Relaxed structures from a DFT study of Co substituting for Cu at the coincidence interface of Al-terminated θ-CuAl2(001) with O-terminated α-quartz SiO2(0001)

They can include metastable forms and reference structures, such as a clean host or a free molecule. Learned potentials proposed many of the starting structures, and made any amorphous part.

A periodic cell (Al60CoCu29O60Si25), relaxed in r2SCAN with the first 33 atoms held:
175
Lattice="6.0007 6.0007 0 -12.0015 6.0007 0 0.1169 0.6609 22.6178" pbc="T T T"
Al 0.619 3.66 0.053
Al -5.55 5.508 0.087
Al 3.239 3.536 0.199
Al -7.924 4.222 0.271
Cu -5.971 8.107 0.367
Cu 0.267 1.267 0.821
Al 4.254 6.035 0.824
Al -0.19 6.169 0.822
Cu -5.81 2.96 0.87
Al -7.875 6.956 1.012
Cu -3.74 4.125 1.244
Al -4.161 9.247 1.242
Si 0.973 8.276 19.82
Si -8.948 5.575 20.029
Si -3.844 6.82 20.084
Si -0.735 3.488 20.204
Si -7.188 10.127 20.227
O -0.461 8.734 20.315
O -10.153 6.341 20.795
O -2.442 6.659 20.939
O -5.091 6.608 21.023
O 2.003 7.923 21.016
O -8.457 9.69 21.11
O -2.273 10.514 21.092
O 0.512 3.317 21.195
O -2.027 3.926 21.155
Al -1.923 8.589 21.187
O -5.868 10.186 21.176
Cu -9.641 8.009 22.038
Al -5.25 11.638 22.083
Al -3.192 2.905 22.272
Al -2.028 5.475 22.258
Cu 2.129 6.307 22.436
Cu -2.002 7.805 1.083
Cu -9.869 5.68 1.417
Cu -1.134 3.615 1.757
Cu -4.191 6.746 1.764
Cu 1.945 7.041 1.808
Cu -7.153 9.686 1.959
Al -2.216 5.665 2.88
Al 0.864 4.796 2.983
Al -5.192 4.764 3.095
Al -6.12 7.683 3.112
Al -0.196 7.706 3.112
Al -0.251 1.645 3.16
Al 2.76 2.854 3.231
Al -3.168 2.853 3.26
Al 3.833 5.63 3.348
Al -8.061 5.73 3.287
Al -2.997 8.549 3.342
Al -5.034 10.497 3.394
Cu -10.17 6.691 4.149
Cu -7.079 3.712 4.228
Cu -1.081 3.751 4.262
Cu 1.855 6.741 4.268
Cu -4.13 6.665 4.354
Cu -7.125 9.665 4.435
Al -5.036 2.79 5.449
Al -2.035 1.695 5.475
Al 0.952 2.693 5.47
Al -3.098 4.688 5.505
Al -0.101 5.736 5.477
Al -6.151 5.767 5.495
Al -8.133 7.653 5.515
Al -3.179 10.603 5.499
Al 2.772 4.619 5.626
Al -2.037 7.567 5.592
Al -5.107 8.706 5.619
Al -6.21 11.755 5.561
Cu -1.092 9.678 6.582
Cu -1.008 3.728 6.673
Cu -10.13 6.642 6.67
Cu 1.947 6.737 6.675
Cu -4.123 6.704 6.801
Cu -7.205 9.689 6.875
Al -7.949 5.792 7.662
Al -3.027 2.764 7.801
Al -5.039 4.659 7.842
Al -0.068 7.598 7.784
Al -2.126 5.698 7.949
Al -3.127 8.69 7.927
Al -5.15 10.58 7.873
Al -0.059 1.66 7.965
Al 3.867 5.809 8.017
Al -9.267 8.682 8.012
Al 0.938 4.957 8.11
Al -6.101 7.75 8.075
Cu -1.012 9.567 8.878
Cu -1.066 3.736 9.052
Cu -10.077 6.397 9.09
Co 2.028 7.088 9.133
Cu -4.128 6.751 9.384
Cu -7.26 9.729 9.405
Al -8.644 4.69 10.076
Al -8.015 7.288 10.083
Al -6.014 5.334 10.277
Al 0.538 8.425 10.322
Al -2.149 7.929 10.42
Al -2.536 2.436 10.527
Al -5.624 11.097 10.584
Al 0.704 4.076 10.667
Al 3.183 5.743 10.676
Al -1.835 5.267 10.81
Al -5.63 8.148 10.869
Al -10.503 7.747 11.03
O -5.431 3.935 11.537
O -2.54 9.54 11.533
O -2.868 3.954 11.693
O -5.019 9.733 11.722
O 3.974 7.098 11.821
O -8.856 7.578 11.796
O -0.418 4.976 11.944
O 2.013 5.147 11.9
O -11.538 6.458 11.874
O -6.339 7.666 12.439
Si -4.215 4.166 12.605
Si -3.695 9.566 12.681
Si -0.782 0.858 12.864
Si 0.79 5.434 12.936
Si -7.807 7.86 13.02
O -4.316 5.661 13.182
O 0.507 6.916 13.502
O -3.557 8.168 13.452
O -0.441 2.215 13.638
O -8.117 9.345 13.594
O -3.635 10.811 13.683
O -4.21 3.123 13.832
O 5.045 5.648 13.9
O 0.954 4.399 14.164
O -8.079 6.845 14.242
Si -3.868 6.796 14.241
Si 1.079 7.923 14.65
Si -7.431 10.31 14.681
Si 0.046 3.225 14.806
Si -8.83 5.579 14.864
O -2.519 6.259 14.957
O -5.008 7.1 15.335
O -1.26 3.923 15.422
O -7.744 4.551 15.446
O -6.213 9.493 15.383
O 2.155 7.077 15.492
O -0.078 8.524 15.604
O 3.531 4.781 15.807
O 0.901 2.416 15.889
O -9.88 6.068 15.984
Si -2.021 5.188 16.072
Si -5.688 8.234 16.269
Si 2.695 5.952 16.534
Si -0.893 9.64 16.46
O -3.305 4.524 16.779
Si -10.503 7.279 16.869
O -1.032 5.994 17.059
O -6.875 7.474 17.059
O -5.872 4.582 17.282
O 1.466 5.182 17.258
O -4.576 8.816 17.288
O 3.665 6.77 17.522
O -1.952 8.94 17.477
O -11.703 6.675 17.758
O -9.35 7.956 17.788
Si -4.4 4.644 17.951
Si 0.185 5.72 18.102
Si -3.357 9.229 18.23
Si -7.827 7.794 18.337
Si 4.897 6.803 18.561
O -4.059 6.054 18.683
O -3.468 10.755 18.721
O 0.73 7.046 18.799
O -4.259 3.447 18.994
O -7.146 9.114 18.96
O -0.399 4.67 19.159
O -1.135 2.187 19.367
O -7.848 6.626 19.461
O 4.687 5.618 19.612
O -3.411 8.386 19.66

A slab (Al60CoCu29O60Si25, net moment 1.7 μB), relaxed in r2SCAN with the first 33 atoms held:
175
Lattice="6.0007 6.0007 0 -12.0015 6.0007 0 0 0 34.44" pbc="T T F"
Si 0.973 8.276 14.96
Si -8.948 5.575 15.169
Si -3.844 6.82 15.224
Si -0.735 3.488 15.343
Si -7.188 10.127 15.366
O -0.461 8.734 15.455
O -10.153 6.341 15.935
O -2.442 6.659 16.078
O 3.544 3.689 16.25
O -8.274 4.513 16.232
O -5.091 6.608 16.162
O 2.003 7.923 16.155
O 0.512 3.317 16.334
O -2.027 3.926 16.295
Al -1.923 8.589 16.326
O -5.868 10.186 16.315
Al -11.251 5.637 17.222
Cu -9.641 8.009 17.177
Al -3.192 2.905 17.411
Al -2.028 5.475 17.397
Cu 2.129 6.307 17.576
Al 0.736 4.32 17.81
Al -5.433 6.169 17.845
Al 3.356 4.197 17.956
Al -7.807 4.883 18.028
Cu -5.854 8.768 18.124
Cu 0.384 1.928 18.578
Cu -5.693 3.621 18.627
Al 4.371 6.695 18.581
Al -0.073 6.829 18.58
Al -7.758 7.617 18.769
Cu -3.624 4.786 19.001
Al -4.044 9.908 18.999
O -8.611 7.803 6.536
O -3.506 9.715 6.499
O -0.246 0.691 6.578
O -3.262 3.976 6.57
O 1.541 5.704 6.676
O -10.895 6.523 7.42
O -6.269 7.829 7.606
O -2.166 4.125 7.747
O 2.667 5.831 7.823
Si -4.077 9.253 7.904
Si -7.91 7.768 7.986
Si -3.748 4.031 8.113
O -5.754 9.1 8.079
Si -0.337 0.58 8.188
Si 1.139 5.421 8.217
O -3.461 7.804 8.328
O -4.452 5.33 8.739
O -4.344 2.747 8.84
O 0.853 3.964 8.791
O -8.239 6.42 8.813
O 5.199 5.303 8.987
O -8.242 8.998 8.994
O -0.689 1.846 9.104
O 0.288 6.514 9.057
O -3.822 10.294 9.145
Si -3.896 6.704 9.4
Si -0.031 3.113 9.839
Si -7.515 10.152 9.837
Si -8.954 5.437 9.857
Si 0.896 7.781 9.875
O -2.595 6.332 10.291
O -1.212 4.04 10.405
O -5.057 7.264 10.376
O 3.325 4.899 10.689
O -0.261 8.588 10.65
O -7.796 4.748 10.751
O -9.934 6.252 10.875
O 1.951 7.186 10.942
O -6.46 9.518 10.897
O 0.88 2.592 11.073
Si -1.938 5.21 11.225
Si -5.687 8.237 11.476
Si -6.908 3.724 11.588
Si 2.694 5.965 11.696
Si -10.466 7.372 11.903
O -3.105 4.444 12.048
O -0.883 5.973 12.181
O -5.739 4.554 12.346
O -6.723 7.332 12.34
O -4.511 8.784 12.452
O 1.607 5.117 12.572
O 3.807 6.693 12.605
O -1.877 9.013 12.703
O -9.252 7.946 12.83
O 0.416 0.739 12.906
Si -4.313 4.619 13.086
Si 0.268 5.689 13.271
Si -3.317 9.238 13.384
Si -7.779 7.762 13.475
Si -1.005 0.797 13.673
O -4.026 6.045 13.836
O -9.486 4.76 13.882
O 0.762 7.034 13.977
O -7.145 9.104 14.12
O -4.252 3.468 14.194
O -0.401 4.701 14.352
O -1.114 2.177 14.515
O -7.861 6.651 14.663
O 4.764 5.63 14.766
O -3.393 8.397 14.839
Cu -1.884 8.471 18.869
Cu -9.754 6.348 19.193
Cu -1.034 4.276 19.511
Cu -4.093 7.401 19.539
Cu 2.037 7.696 19.583
Cu -7.022 10.357 19.693
Al -2.124 6.315 20.62
Al 0.95 5.438 20.756
Al -0.202 2.29 20.891
Al 2.876 3.502 20.911
Al -5.122 5.417 20.868
Al -6.023 8.337 20.855
Al -0.106 8.402 20.877
Al -3.105 3.507 21.029
Al 3.9 6.301 21.077
Al -7.952 6.368 21.063
Al -2.882 9.222 21.115
Al -4.904 11.155 21.141
Cu -10.084 7.373 21.873
Cu -1.024 4.402 22.002
Cu 1.913 7.406 22.032
Cu -6.993 4.37 22.11
Cu -4.044 7.322 22.094
Cu -7.018 10.319 22.122
Al 1.009 3.39 23.168
Al -3.045 5.337 23.248
Al -0.074 6.401 23.229
Al -8.026 8.304 23.22
Al -0.103 0.404 23.254
Al -1.998 2.323 23.266
Al -4.99 3.442 23.304
Al -9.069 5.289 23.309
Al 2.889 5.276 23.336
Al -6.08 6.407 23.335
Al -4.989 9.371 23.341
Al -1.966 8.297 23.409
Cu -1.006 4.343 24.422
Cu -10.053 7.349 24.373
Cu 1.965 7.367 24.437
Cu -4.032 7.342 24.515
Cu -7.038 10.335 24.524
Cu -7.037 4.376 24.557
Al -0.042 2.263 25.593
Al 2.878 3.346 25.635
Al -3.074 3.413 25.617
Al 1.024 5.309 25.598
Al -1.955 6.377 25.631
Al 4.001 6.392 25.645
Al -4.99 5.315 25.71
Al -8.049 6.466 25.656
Al -6.08 8.319 25.707
Al -0.064 8.3 25.668
Al -3.097 9.416 25.726
Al -4.973 11.36 25.653
Co -10.06 7.374 26.838
Cu -1.02 4.312 26.87
Cu 1.966 7.357 26.902
Cu -7.051 4.357 27.019
Cu -4.024 7.359 26.987
Cu -7.051 10.367 26.979
Al 1.058 3.328 27.831
Al -0.008 0.485 27.853
Al -1.957 2.247 27.858
Al -4.905 3.457 27.886
Al -3.05 5.265 27.89
Al 2.834 5.275 27.882
Al -9.182 5.434 27.879
Al -6.182 6.523 27.899
Al -1.839 8.148 27.871
Al -8.128 8.274 27.88
Al -4.929 9.478 27.924
Al 0.008 6.262 27.951

A slab (Al60CoCu29O60Si25, net moment 1.7 μB), relaxed in r2SCAN with the first 33 atoms held:
175
Lattice="6.0007 6.0007 0 -12.0015 6.0007 0 0 0 34.44" pbc="T T F"
Si 0.973 8.276 14.96
Si -8.948 5.575 15.169
Si -3.844 6.82 15.224
Si -0.735 3.488 15.343
Si -7.188 10.127 15.366
O -0.461 8.734 15.455
O -10.153 6.341 15.935
O -2.442 6.659 16.078
O 3.544 3.689 16.25
O -8.274 4.513 16.232
O -5.091 6.608 16.162
O 2.003 7.923 16.155
O 0.512 3.317 16.334
O -2.027 3.926 16.295
Al -1.923 8.589 16.326
O -5.868 10.186 16.315
Al -11.251 5.637 17.222
Cu -9.641 8.009 17.177
Al -3.192 2.905 17.411
Al -2.028 5.475 17.397
Cu 2.129 6.307 17.576
Al 0.736 4.32 17.81
Al -5.433 6.169 17.845
Al 3.356 4.197 17.956
Al -7.807 4.883 18.028
Cu -5.854 8.768 18.124
Cu 0.384 1.928 18.578
Cu -5.693 3.621 18.627
Al 4.371 6.695 18.581
Al -0.073 6.829 18.58
Al -7.758 7.617 18.769
Cu -3.624 4.786 19.001
Al -4.044 9.908 18.999
O -8.61 7.802 6.536
O -3.504 9.714 6.498
O -0.249 0.686 6.576
O -3.265 3.975 6.569
O 1.546 5.706 6.676
O -10.896 6.52 7.416
O -6.267 7.831 7.605
O -2.167 4.126 7.744
O 2.67 5.834 7.825
Si -4.075 9.253 7.903
Si -7.909 7.769 7.985
Si -3.748 4.032 8.112
O -5.753 9.102 8.078
Si -0.337 0.58 8.187
Si 1.141 5.423 8.216
O -3.46 7.805 8.329
O -4.452 5.331 8.738
O -4.342 2.749 8.842
O 0.855 3.966 8.79
O -8.238 6.422 8.814
O 5.202 5.305 8.99
O -8.24 9.001 8.992
O -0.687 1.848 9.1
O 0.289 6.516 9.055
O -3.82 10.295 9.144
Si -3.896 6.704 9.399
Si -0.03 3.114 9.836
Si -7.514 10.153 9.838
Si -8.953 5.438 9.856
Si 0.896 7.781 9.875
O -2.596 6.331 10.291
O -1.212 4.04 10.403
O -5.057 7.264 10.376
O -0.262 8.588 10.649
O 3.325 4.899 10.689
O -7.795 4.749 10.75
O -9.933 6.252 10.875
O 1.949 7.185 10.942
O -6.461 9.518 10.897
O 0.88 2.592 11.072
Si -1.937 5.209 11.224
Si -5.687 8.236 11.476
Si -6.907 3.725 11.588
Si 2.694 5.965 11.696
Si -10.466 7.373 11.903
O -3.103 4.443 12.048
O -0.881 5.973 12.18
O -5.737 4.553 12.345
O -6.722 7.331 12.341
O -4.51 8.784 12.451
O 1.608 5.117 12.573
O 3.807 6.693 12.605
O -1.876 9.014 12.703
O -9.251 7.947 12.828
O 0.416 0.74 12.906
Si -4.312 4.619 13.085
Si 0.268 5.689 13.271
Si -3.317 9.238 13.383
Si -7.779 7.762 13.475
Si -1.005 0.797 13.673
O -4.026 6.045 13.836
O -9.486 4.76 13.883
O 0.761 7.034 13.977
O -7.145 9.104 14.12
O -4.252 3.468 14.194
O -0.401 4.701 14.352
O -1.114 2.177 14.515
O -7.861 6.651 14.663
O 4.765 5.63 14.765
O -3.393 8.397 14.838
Cu -1.886 8.473 18.865
Cu -9.756 6.349 19.186
Cu -1.032 4.263 19.515
Cu -4.088 7.401 19.54
Cu 2.04 7.691 19.587
Cu -7.026 10.352 19.697
Al -2.117 6.312 20.627
Al 0.95 5.43 20.753
Al -0.181 2.286 20.905
Al 2.873 3.493 20.932
Al -5.116 5.416 20.86
Al -6.02 8.336 20.854
Al -0.104 8.389 20.875
Al -3.104 3.503 21.036
Al 3.903 6.299 21.076
Al -7.966 6.376 21.064
Al -2.888 9.223 21.108
Al -4.904 11.165 21.149
Cu -10.083 7.372 21.923
Cu -1.014 4.387 22.004
Cu 1.919 7.394 22.045
Cu -6.993 4.371 22.073
Cu -4.041 7.323 22.096
Cu -7.02 10.317 22.121
Al 1.011 3.378 23.219
Al -0.07 6.386 23.233
Al -0.095 0.405 23.289
Al -2.002 2.32 23.276
Al -4.985 3.435 23.279
Al -9.078 5.297 23.308
Al -3.044 5.337 23.253
Al 2.879 5.282 23.337
Al -6.071 6.41 23.301
Al -8.037 8.294 23.259
Al -4.987 9.363 23.338
Al -1.97 8.269 23.374
Cu -1.018 4.35 24.425
Cu -7.032 4.358 24.476
Cu -10.044 7.332 24.465
Cu -4.042 7.34 24.53
Cu 1.946 7.37 24.464
Cu -7.047 10.334 24.506
Al -0.084 2.295 25.619
Al -3.086 3.423 25.62
Al 1.004 5.309 25.634
Al 3.994 6.403 25.649
Al 2.906 3.368 25.664
Al -5.029 5.278 25.688
Al -7.972 6.366 25.669
Al -1.983 6.379 25.653
Al -6.092 8.304 25.703
Al -0.11 8.342 25.669
Al -3.052 9.426 25.697
Al -4.997 11.293 25.67
Co -7.035 4.346 26.897
Cu -1.032 4.33 26.893
Cu 1.939 7.366 26.926
Cu -10.043 7.328 26.957
Cu -4.041 7.346 26.993
Cu -7.052 10.36 26.959
Al -0.147 0.449 27.885
Al -2.002 2.299 27.883
Al 1.034 3.429 27.881
Al -5.049 3.496 27.871
Al -9.003 5.209 27.887
Al -3.09 5.234 27.902
Al 2.852 5.282 27.886
Al -6.189 6.329 27.876
Al -0.134 6.389 27.899
Al -7.959 8.278 27.916
Al -1.893 8.356 27.876
Al -4.955 9.465 27.921
